[DFT-HSE06] KCdPuCl₆ (space group P3̄1c): calculated band gap = 3.68 eV
[DFT-r2SCAN] Y₄Ga₅Si₂ (space group P2/m): volume = 21.0 Å³/atom
[DFT-r2SCAN] Zr₄Co₃In₁₆ (space group P4/mmm): interband ε2 (3 eV) = 20, interband ε2 (5 eV) = 11
[r2SCAN+rVV10] CaSn4Se5 (space group Immm): elastic constant (C44) = 16.9 GPa, elastic constant (C55) = 61.9 GPa, elastic constant (C66) = 18.4 GPa